With r2SCAN, we obtain for the (320) ordered ZnSe0.5S0.5 surface (Pna21) a surface energy per unit area of 0.4 J m⁻².
Calculations on Ni2WO6 (P42/mnm) with r²SCAN+U yield a largest site-resolved magnetic moment of 1.14 Bohr magnetons, a magnetization of 0.00 T and a magnetic energy difference ΔE = E_other − E_FM (lowest-energy other order) of -6 meV per magnetic atom.
With r2SCAN, we obtain for Fe3InO6 (Pc) an average volume per atom of 11 Å^3/atom.
Calculations on Ta2O5(CO2) (P1) with r²SCAN+rVV10 yield a ρ_calc of 5.94 g/cc, a formation energy with respect to competing phases of 105 meV per atom and a cohesive energy E_c of 6.94 eV atom⁻¹.
With r²SCAN+U+rVV10, we obtain for CrRuSbO7 (Cmcm) a largest site-resolved magnetic moment of 1.96 Bohr magnetons, a magnetization of 0.00 T and a magnetic energy difference ΔE = E_other − E_FM (lowest-energy other order) of -126 meV per magnetic atom.
With r2SCAN, we obtain for MgInZrN3 (C2/m) a net magnetic moment μ of 0.0 μ_B/atom.
With r2SCAN, we obtain for MgCoNi (Imma) a ρ_calc of 5.96 g/cc, a formation energy with respect to competing phases of 31 meV per atom, a cohesive energy E_c of 3.76 eV atom⁻¹ and a DOS(E_F) of 0.52 per eV per atom.
Calculations on Bi4Sn2Te9 (C2/m) (no spin) with r²SCAN+rVV10 yield a computed band gap of 0.0 eV.
Calculations on PrH3 (Pnnm) with r2SCAN yield an average volume per atom of 10 Å^3/atom.
With r²SCAN+rVV10, we obtain for PtWCl6 (C2/m) a net magnetic moment μ of 0.0 μ_B/atom.
With r2SCAN, we obtain for Mg3IrO6 (P-31c) an average volume per atom of 10 Å^3/atom.
With r²SCAN+rVV10, we obtain for CuFe2SnC2O4F12 (C2/c) a computed band gap of 1.6 eV.